DFT results

1. (100) 180° DW in polar Pca21-phase HfO₂, with the tetragonal pattern reversed and the polar layers in register, at -1% biaxial strain across the polar axis: LDA on r2SCAN+rVV10 geometries (remark: not checked against measurements) DW energy 220.8 mJ/m², activation energy for concerted one-step motion of the full wall with oxygen crossing the cation plane 49.0 mJ/m²